Computed values

DFT-HSE06 gives Nb substituting for Zr in ZrRh3Zn2 (P-3m1) (1 in 6) (remark: doubtful: it includes the strain energy of another functional's geometry) a ΔE_sub of 0.86 eV.
PET-OMat-S+D3(BJ) (machine-learned potential) gives the neutral N vacancy (site 7 of 8) in In2GaAl5N8 (Cm) (32-atom cell, from the pure elements) an E_f of 3.29 eV.
MS1 predicts that neutral Mg on the Au site in CaMg4Au2 (P42/mnm) (28-atom cell) has a mean density of states in a window of roughly ±0.4 eV centred on EF of 0.408 states/eV per atom.
DFT-HSE06 predicts that a Ta atom occupying a Mo lattice site (site 3 of 3) in WMo3Se4Te4 (Pmm2) (1 in 6) (remark: doubtful: the run may have ended in a false, metastable or unconverged electronic or spin state) has a calculated largest energy gap near the Fermi level of 0.805 eV, a calculated HOMO-LUMO gap of 0.000 eV, a total magnetization of the cell of 0.500 μB and a largest atomic spin magnetic moment of 0.183 μB.
OFR2 predicts that the neutral Nb vacancy (next to 1 Nb and 7 Ta) in Ta4Nb3 (R-3m) (28-atom cell) has a mean density of states in a window of roughly ±0.4 eV centred on EF of 1.272 states/eV per atom.
DFT-HSE06 gives the neutral Ag vacancy in Pd2AgCuIn (R3m) (35-atom cell) a mean density of states in a window of roughly ±0.4 eV centred on EF of 0.338 states/eV per atom.
LAK predicts that La6Hf2Sc (Immm) has a mean density of states in a window of roughly ±0.4 eV centred on EF of 1.348 states/eV per atom.
DFT-HSE06 gives a vanadium atom occupying a Ti lattice site in C54 TiSi2 (Fddd) (1 in 12) a mean density of states in a window of roughly ±0.4 eV centred on EF of 0.263 states/eV per atom.
DFT-r2SCAN predicts that MgHf2Ir3(101) (P4/mmm) (15.0 Å film) has a mean density of states in a window of roughly ±0.2 eV centred on EF of 0.392 states/eV per atom.
DFT-HSE06 predicts that ScAuGa (P-62m) has an E_form of -0.81 eV per atom.
DFT-PBEsol predicts that a neutral Sr vacancy (12-fold site) in Sr6ZnIn (C2/m) (32-atom cell, from the pure elements) has an E_f of 0.99 eV.
DFT-PBEsol gives a Mn atom occupying a Co lattice site in CoV (Pm-3m) (1 in 16) a ΔE_sub of -0.50 eV.
HSE12s predicts that a Li atom occupying a Mg lattice site (site 1 of 2) in Mg3Pt12Ag (P4/mmm) (1 in 6) has a mean density of states in a window of roughly ±0.4 eV centred on EF of 0.606 states/eV per atom.
Stillinger-Weber (force field) gives Cd2HgZn2S5 (Cm) a V/N of 22.8 Å^3/atom.
MS1 predicts that TaNbS4 (I41md) (remark: doubtful: it includes the strain energy of another functional's geometry) has an E_form of -0.84 eV per atom.
LAK predicts that the neutral O vacancy (next to 1 Cd, 1 Mg and 2 Sn) in Mg3CdSn2O8 (Imm2) (28-atom cell, from the pure elements) (remark: doubtful: it includes the strain energy of another functional's geometry) has an E_f of 4.32 eV.